Simulation summary

When LaFe2Ga intermetallic (space group No. 194) is calculated with PBEsol+DMFT, the highest long-lived on-site d-electron moment in the paramagnetic (PM) phase is 1.567 Bohr magnetons, the largest instantaneous d-electron local moment is 2.243 Bohr magnetons and the effective mass enhancement is 3.642.